Simulation summary

r2SCAN+rVV10 run on C10H4Cl4N2O2 [C2/c] finished: absolute value of eQV_zz/h at the nitrogen nucleus = 3.93 MHz, highest-frequency N NQR line = 3.01 MHz